Calculated properties

With rev-vdW-DF2//r2SCAN+rVV10, we obtain for RuO4 adsorbed on a full inhibitor layer of butylphosphonic acid (bound by BuPO3H2 + OH* → PC4H10O3* + H2O; 3.4 per nm²) on a-SiO2 with a surface OH coverage of 4.1 per nm² (1.45 nm² periodic slab model) (remark: not checked against measurements; one patch of a glass that a learned potential made; the slab has a lower form) a non-dissociative adsorption energy (negative if bound) of -0.54 eV.